Simulation summary

According to optB88-vdW, tetragonal RuS [P4/nmm] (remark: doubtful: it includes the strain energy of another functional's geometry) has a formation energy of -0.4 eV per atom.
According to HSE06, a P-for-As substitution (next to 2 Hf and 4 La) in tetragonal La4HfAs5 [I4] (1 in 15) has an electronic density of states near the Fermi level (within about 0.4 eV) of 0.206 states/eV per atom.
At the r2SCAN level, a Pd-for-Zn substitution in 2H-ZnS (1 in 18) shows a net spin magnetization integrated over the cell of 2 Bohr magnetons and a maximum local spin moment of 0.934 Bohr magnetons.
At the rSCAN level, a neutral vacancy on the Ge sublattice (next to 4 Ge) in cubic Ge7C [P-43m] (32-atom cell, C-rich) (remark: doubtful: it includes the strain energy of another functional's geometry) shows an E_f of 1.9 eV.
According to HSE06, trigonal Co3Ni3Cu4 [P3m1] has an electronic density of states near the Fermi level (within about 0.4 eV) of 0.332 states/eV per atom, a spin polarization around the Fermi energy of -32.99 % and a maximum local spin moment of 2.127 Bohr magnetons.
According to r2SCAN+D3(BJ), monoclinic W2S2SeTe [Cm] has a hole eff. mass (directional harmonic avg.) of 0.873 m_0.
According to PBEsol, tetragonal ScFeGe(100) surface [I4/mmm] (7.8 Å film) has an electronic density of states near the Fermi level (within about 0.2 eV) of 1.015 states/eV per atom, a spin polarization around the Fermi energy of -53.29 % and a maximum local spin moment of 1.591 Bohr magnetons.
According to PBEsol, an As-for-O substitution (site 1 of 3) in triclinic Sr2MgMoO6 [P-1] (1 in 18) has a length of lattice vector a of 5.675 angstrom, a b lattice parameter of 5.739 angstrom, a length of lattice vector c of 5.581 angstrom, an average distance from the dopant site to its 2 nearest neighbors of 2.444 angstrom and a relative change in volume per atom of 6.923 %.
At the PBEsol level, monoclinic MgZnCdS2Se [Cc] shows a volume per atom of 23 Å³ per atom.
According to r2SCAN, tetragonal Ag2CuPS4(100) surface [I-4] (5.5 Å film) has a surface energy of 0.4 J m-2.
According to r2SCAN, tetragonal Ba3Fe2O5Te [P4/mmm] (remark: not the ground state) has a length of lattice vector a of 4.063 angstrom and a length of lattice vector c of 12.10 angstrom.
At the PBEsol level, Ta2MoZn2 [P4/mbm] shows a calculated band gap Eg of 0.0 eV.
At the HSE12 level, an I-for-S substitution (site 1 of 2) in 4Hb-TaS2 (1 in 24) shows an electronic density of states near the Fermi level (within about 0.4 eV) of 0.417 states/eV per atom.
At the PBEsol level, a (10-11)-oriented slab of Co2PdNi2 (about 9 Å thick (on the ordered crystal's own axes), with Cu for the outermost Pd) shows an electronic density of states near the Fermi level (within about 0.2 eV) of 1.259 states/eV per atom, a spin polarization around the Fermi energy of -72.00 % and a maximum local spin moment of 1.895 Bohr magnetons.
At the r2SCAN+SOC level, tetragonal La2Rh2Pd(101) surface [P4/mbm] (3.4 Å film) (remark: doubtful: it includes the strain energy of another functional's geometry) shows a surface energy of 1.0 J m-2.
At the r2SCAN level, orthorhombic HfTa5W6(001) surface [Immm] (13.7 Å film) shows a mean NN distance of 2.761 angstrom, an extent of the slab's atomic coordinates along the surface normal of 11.38 angstrom and a minimum distance between any two atoms of 2.734 angstrom.
At the r2SCAN level, monoclinic SrPt2SnAs(010) surface [P2_1/m] (8.9 Å film) shows an electronic density of states near the Fermi level (within about 0.2 eV) of 0.478 states/eV per atom.
According to r2SCAN, a Sn-for-Ga substitution (site 3 of 4) in tetragonal Mg2ZnGa9 [P4/mmm] (1 in 18) has an electronic density of states near the Fermi level (within about 0.4 eV) of 0.322 states/eV per atom.
At the HSE06 level, an In-for-Zr substitution in tetragonal Rb2ZrCl4Br2 [I4/m] (1 in 4) (remark: doubtful) shows a net spin magnetization integrated over the cell of 1 Bohr magnetons.
According to r2SCAN, a neutral Te-on-Se antisite (site 2 of 4) in a sheet of Hf2PtSe4Te2 (27-atom cell, from the pure elements) has an E_f of 0.7 eV.
According to r2SCAN, a neutral vacancy on the Hf sublattice in trigonal Hf3RhCo2Al3 [P31m] (27-atom cell) has an average outward relaxation of the first-neighbor shell around the defect of -0.029 angstrom and a max. displacement of host atoms of 0.432 angstrom.
According to HSE06, a sheet of W2SeTe3 [P2/m] (2 layers) has a calculated minimum direct band gap of 1.514 eV and a hole eff. mass (directional harmonic avg.) of 1.827 m_0.
According to PET-OMat-S (machine-learned potential), tetragonal LaTiAlGe2 [I-4m2] has a volume per atom of 20 Å³ per atom.
At the r2SCAN+rVV10 level, the (10-10) surface of CoSn8 [P-62m] (20.8 Å film) (remark: doubtful: it includes the strain energy of another functional's geometry) shows a surface energy of 0.4 J m-2.
At the HSE12s level, TaAl2 [Pnma] shows an electronic density of states near the Fermi level (within about 0.4 eV) of 0.319 states/eV per atom.
According to r2SCAN, a Cr-for-Y substitution in orthorhombic YNiO3 (1 in 8) has a net spin magnetization integrated over the cell of 11 Bohr magnetons and a maximum local spin moment of 2.485 Bohr magnetons.
At the vdW-DF2 level, monoclinic La6SbBi5 [C2/m] shows an electronic density of states near the Fermi level (within about 0.4 eV) of 0.176 states/eV per atom.
According to r2SCAN, neutral antisite In on the Ag sublattice (site 2 of 5) in tetragonal Ag14InSn [P4/mmm] (32-atom cell) has an average outward relaxation of the first-neighbor shell around the defect of 0.024 angstrom and a max. displacement of host atoms of 0.033 angstrom.
At the PBEsol level, neutral antisite B on the Rh sublattice (14-fold site) in tetragonal Mg2Rh5CoB2 [P4/mbm] (40-atom cell, from the pure elements) shows an E_f of 1.9 eV.
At the PBEsol level, monoclinic Sr2FeTaO6(010) surface [P2_1/c] (8.4 Å film) (remark: not the ground state) shows a maximum local spin moment of 3.798 Bohr magnetons.
According to SCAN, a neutral vacancy on the Ta sublattice (site 2 of 2) in monoclinic LaAlTa2O8 [Cm] (48-atom cell, from the pure elements) (remark: doubtful: it includes the strain energy of another functional's geometry) has an E_f of 14.5 eV.
At the HSE06 level, a (001)-oriented slab of Pt2NiCu3 (about 11 Å thick (on the ordered crystal's own axes)) shows a vacuum work function of 5.3 eV.